{"compound": "monoclinic MgCdZnO3", "space_group": "P2_1", "system": "-3% biaxial strain parallel to (001)", "method": "PBEsol", "remark": "doubtful: it relaxed to a cell whose proportions differ from the given one's by over 8%", "hole mass (harmonic mean over directions) [m_e]": 0.690, "energy relative to the unstrained cell [meV/atom]": 11.43, "mean in-plane stress, positive in tension [GPa]": -4.837}
{"compound": "orthorhombic Sr2SnTiO6", "space_group": "Pmm2", "method": "PBE", "volume [Å³/atom]": 13.2}